First-principles data

Within r2SCAN+rVV10, the (010) surface of MgInBr3 (Pnma) (3.9 Å film) is found to have a conduction band minimum below the vacuum level of 2.6 eV. ordered Mg$_{0.5}$Zn$_{0.5}$Te(010) surface (Pna2$_1$, No. 33) (8.9 Å thick film) was studied in r2SCAN+D3(BJ)+SOC, where its conduction band minimum below the vacuum level equals 3.0 eV. Within r2SCAN+D4, a sheet of BiInSb$_2$Se$_6$ (Cm, No. 8) (1-layer) (remark: doubtful) is found to have a conduction band minimum below the vacuum level of 4.6 eV. Li$_3$SbNi$_2$O$_6$(010) surface (C2/m, No. 12) (13.4 Å thick film) was studied in LDA+U, where its conduction band minimum below the vacuum level equals 3.4 eV. Within PBEsol, Fe$_2$Nb$_2$O$_7$(010) surface (C2/m, No. 12) (4.0 Å thick film) is found to have a conduction band minimum below the vacuum level of 4.8 eV. Within vdW-DF-C09, CaBi$_2$O$_4$(110) surface (C2/m, No. 12) (13.3 Å thick film) is found to have a conduction band minimum below the vacuum level of 3.7 eV. The (11-20) surface of InGa4P5 (R3m) (5.9 Å film) was studied in HISS, where its conduction band minimum below the vacuum level equals 4.7 eV. The (001) surface of NaCrF6 (Fm-3m) (4.1 Å film) was studied in LDA, where its conduction band minimum below the vacuum level equals 7.4 eV. Within HSE06, Fr$_2$NiCl$_6$(110) surface (Fm$\bar{3}$m, No. 225) (3.6 Å thick film) is found to have a conduction band minimum below the vacuum level of 5.0 eV. A sheet of indium(III) sulfide (In$_2$S$_3$) (Pbam, No. 55) (2-layer) was studied in HISS, where its conduction band minimum below the vacuum level equals 4.3 eV. The (10-10) surface of Rb3HCl2 (P-3m1) (11.7 Å film) was studied in PBEsol, where its conduction band minimum below the vacuum level equals 1.0 eV. Within r2SCAN+rVV10, a sheet of Sn2HfF8 (C2/m) (1 layer) is found to have a conduction band minimum below the vacuum level of 1.7 eV. Within N12, the (010) surface of ScInZnSe3 (P21/m) (7.7 Å film) is found to have a conduction band minimum below the vacuum level of 3.3 eV. A sheet of HfPt$_2$S$_3$Se$_3$ (Cm, No. 8) (3-layer) was studied in vdW-DF-C09 (remark: doubtful), where its conduction band minimum below the vacuum level equals 5.3 eV. Within r2SCAN+rVV10, the (010) facet of cobalt(II) pyrophosphate (Co$_2$P$_2$O$_7$) (P2$_1$/c, No. 14) (14.5 Å thick film) (remark: not the ground state) is found to have a conduction band minimum below the vacuum level of 4.7 eV. Within r2SCAN+rVV10, the (11-20) surface of GaAlP2 (R-3m) (5.8 Å film) is found to have a conduction band minimum below the vacuum level of 4.9 eV.